{"compound": "interstitial H near the interface of SiO2 on Si0.75Ge0.25(001) strained to Si", "system": "3.9 Å into the Si0.75Ge0.25 from interface 2, bonded to 2 Si at charge +1, bonded to 1 Si at charge -1", "method": "HSE06", "remark": "one site in one model; a metastable level; this method missed its lab check; includes rebonding", "vertical level above valence band of Si0.75Ge0.25 (charge -1 to 0) [eV]": -0.02, "relaxation energy after the vertical transition (charge -1 to 0) [eV]": 0.39, "mass-weighted displacement ΔQ between the charge states (0/-1) [amu^½ Å]": 6.1}
{"compound": "missing silicon atom near the interface of pseudomorphic Si₀.₇₅Ge₀.₂₅ on Si(001)", "system": "depth 0.7 Å in Si (interface 1), site coordinated by 4 Si", "method": "HSE06", "remark": "one site in one model; a nearby site is lower; a lower state of another sort isn't counted; this method missed its lab check; includes rebonding", "vertical level above valence band of Si0.75Ge0.25 (charge -1 to -2) [eV]": 0.96, "relaxation energy after the vertical transition (charge -1 to -2) [eV]": 0.42, "vertical level above valence band of Si0.75Ge0.25 (charge -2 to -1) [eV]": 0.45, "relaxation energy after the vertical transition (charge -2 to -1) [eV]": 0.09, "mass-weighted displacement ΔQ between the charge states (-1/-2) [amu^½ Å]": 6.1}